First-principles data

When an In atom (bonded to 5 O; to 6 O without the defect; 2.61 Å from the defect) at an O vacancy (charge 0; the missing O was bonded to 2 In and 2 Zn; nearest metals In at 1.7 Å, Zn at 2.1 Å, Zn at 2.4 Å, In at 2.6 Å and Zn at 3.2 Å) in amorphous indium-zinc oxide (1:2 In:Zn) is calculated with r2SCAN (remark: such values missed their lab check, which had only other elements; a learned potential made the glass; it may ionize in a larger cell), the quadrupole coupling C_Q of ¹¹⁵In is 280 MHz and the field-gradient asymmetry η is 0.24.

When the reaction B-C + HBr → B-Br + H-C of one molecule with one B-C bond in amorphous SiBCN with 8% H (modelled as Si28B24N54C8H10) (at one 1.65 Å bond picked as typical, with the attacked B bonded to 2 N and 1 C, and the leaving C to 3 B and 1 Si at angles of 103°, 113° and 117° to the bond) is calculated with PBE0-D3(BJ) on r2SCAN+rVV10 geometries (remark: the same calculation in r2SCAN+rVV10 missed its lab check on reaction energies; the glass is a bond-switching model; this glass's gap and easiest reactions may be those of defects; the molecule splits at another bond first), the reaction energy (from the free gas and the empty glass, negative if favourable) is -0.94 eV.

We ran ωB97M-V//r2SCAN+rVV10 on the reaction Al* + F* + SiCl4(g) → AlCl* + SiFCl3(g) at a top Al atom (originally bonded to 3 F and 3 O) on fluorinated alpha-Al2O3(0001), 10.2 F/nm² (with surface reconstruction, 1.37 nm² surface cell) (remark: not checked against measurements; the surface has many rebuilt forms, and lower ones may exist) and found that its reaction energy of the ligand's uptake is -0.52 eV.

We ran r2SCAN+rVV10 on antipolar orthorhombic (Pbca) HfO2 with Nd on 6.25% of the cation sites and compensating vacancies on 1.56% of the O sites (clamped to the polar phase's (111) plane at 0% biaxial strain, in its own lowest orientation, one quasi-random Hf30Nd2O63 cell) (remark: not checked against measurements) and found that its shortest edge of the pseudocubic cell is 5.020 Å, its middle edge of the pseudocubic cell is 5.082 Å and its longest edge of the pseudocubic cell is 5.247 Å.

When the reaction Sn* + 4 Htfac(g) → Sn vacancy holding 4 H + Sn(tfac)4(g) (tfac = trifluoroacetylacetonate) at a top Sn atom (originally bonded to 5 O) on adsorbate-free rutile-type SnO2(110) (1.29 nm² surface cell) is calculated with rev-vdW-DF2//r2SCAN+rVV10 (remark: r2SCAN+rVV10 missed its lab check on which materials etch; sensitive to the slab's thickness), the overall reaction energy per atom removed is -1.19 eV.

We ran DD-r2SCAN on a C-for-Si substitution paired with a C-for-Si substitution in β-trisilicon tetranitride (total magnetization (μB): 1 for q = +1, 0 for q = 0, metastable minimum for q = +1) (remark: the pair isn't bound at some charges) and found that its transition level above valence band (+1/0) is 1.33 eV and its transition level below conduction band (+1/0) is 5.63 eV.

When Ar hopping between interstitial positions in dinickel silicide (Ni2Si) [Pnma, no. 62] (kick-out configuration with Ar in place of Si at the energy minimum, taken at the highest saddle for 3D migration, with 4 Ni and 2 Si around Ar and host Si away from the lattice positions) is calculated with r2SCAN (remark: rough, from a coarse k-mesh), the relaxation volume is 29.7 Å³.

We ran HSE06 on a near-interface Ge dangling bond with three O back-bonds at GeO2/Ge(001) (3.7 Å into the amorphous GeO2 from interface 2, total charge 0, reaction: Ge-H + NH3 → Ge-NH2 + H2) (remark: one path at one site in one model; the bonds that change differ from those named; the products have a lower arrangement; not checked against measurements) and found that its reverse barrier is 0.99 eV and its reaction energy (final less initial state) is 0.28 eV.

We ran HSE06 on r2SCAN geometries on an H on metal at an O vacancy holding one H (charge +1) in amorphous indium-gallium oxide (2:1 In:Ga) (remark: such values missed their lab check, which had only other elements; a learned potential made the glass; some sites aren't minima in HSE06; some sites include a lasting rearrangement of the glass) and found that its size of the quadrupole coupling C_Q of ²H (mean over 24 sites) is 0.054 MHz, its size of the quadrupole coupling C_Q of ²H (lowest of 24 sites) is 0.030 MHz, its size of the quadrupole coupling C_Q of ²H (highest of 24 sites) is 0.080 MHz, its scatter (1σ) of the size of the quadrupole coupling C_Q of ²H (over 24 sites) is 0.016 MHz, its size of the quadrupole coupling C_Q of ²H (mean over the 5 sites where it's bonded to 2 In) is 0.051 MHz and its size of the quadrupole coupling C_Q of ²H (mean over the 4 sites where it's bonded to 2 In and 1 Ga) is 0.048 MHz.

When interstitial S in Co [Fm-3m] (ferromagnetic, most stable site, S next to 6 Co, S taken from H2S with release of H2) is calculated with PBEsol on rescaled RPBE geometries (remark: not checked against measurements), the solution energy (without zero-point energy) is 1.64 eV and the solution energy (with zero-point energy from RPBE) is 1.59 eV.

When a Na-for-Zn substitution paired with a Na-for-Zn substitution in B4 zinc monoxide (charge -1, spin 1/2, about Cs symmetry, nucleus: O with 3 Zn at 1.92 to 1.93 Å and 1 Na at 2.19 Å, 3.3 Å from the atom with the most spin) is calculated with HSE06, the principal ¹⁷O hyperfine value (smallest in size) is 1.07 MHz, the principal ¹⁷O hyperfine value (middle in size) is 1.17 MHz, the principal ¹⁷O hyperfine value (largest in size) is -12.4 MHz and the core-polarization part of the isotropic ¹⁷O hyperfine coupling is 3.72 MHz.

When an Al-site vacancy paired with a Zr-for-Al substitution in wurtzite aluminium nitride (charge 0, spin 1, about Cs symmetry, nucleus: Al with 4 N at 1.87 to 1.89 Å, 1.89 Å from the atom with the most spin, mean of 2 alike) is calculated with r2SCAN on HSE06 geometries, the quadrupole coupling eQVzz/h of ²⁷Al is 3.79 MHz and the net spin on the atom (in its Voronoi cell) is 0.001 electrons.

When AlH(CH3) adsorbed on Al-terminated θ-CuAl2(001) precovered with 2.2 Me-amd per nm² (1.83 nm² cell, Me-amd: N,N'-dimethylacetamidinate) is calculated with optB88-vdW//rev-vdW-DF2 (remark: the same calculation in rev-vdW-DF2 missed its lab check on clean surfaces; the layer has a lower arrangement that the search missed), the formation energy (against Al(s) and CH4(g)) is -0.44 eV.

When the reaction Co(Me-amd)2* → Co(CH3NC(CH3)NCH2)(Me-amd)* + H* on Co/Si-terminated CoSi(100) precovered with 6.4 Cl per nm² (1.56 nm² cell, Me-amd: N,N'-dimethylacetamidinate) is calculated with r2SCAN+rVV10//rev-vdW-DF2 (remark: the same calculation in rev-vdW-DF2 missed its lab check on clean surfaces' barriers; the barrier may be far too high, as the path may not begin at the reactant's lowest pose; the surface itself rearranges; the layer rearranges into a higher form than its reference, and a lower one may exist; the barrier may be too low, as DFT didn't follow the whole path; the slab's lower magnetic state isn't used; may be bound too weakly, as this method favours another spin), the energy of the transition state relative to the gas-phase reactant is -1.92 eV.

When a C atom (in C4H12NSi; bonded to 3 H and Si) of reacted SiMe2(NMe2)2 (split into C4H12NSi (on Ta), C2H5N (on Ta) and H (on Ta)) on pristine Ta(110) (adsorbate coverage of 0.81 per nm²) is calculated with r2SCAN on r2SCAN+rVV10 geometries (remark: other products may be lower), the Bader charge of C (ground state) is -0.73 e, the Bader charge of C (with the core hole, counting its charge) is -1.39 e and the adsorbate's gain of Bader electrons with the core hole (which overstates the charge transfer) is 0.65.

We ran r2SCAN on HSE06 geometries on an Os-for-Si substitution in α-quartz silicon(IV) oxide [P3_221, no. 154] (charge +2, spin 1, about C2 symmetry, nucleus: Si with 4 O at 1.58 to 1.74 Å, 3.25 Å from the atom with the most spin, mean of 2 alike) (remark: the ground state is unsure) and found that its net spin on the atom (in its Voronoi cell) is 0.007 electrons.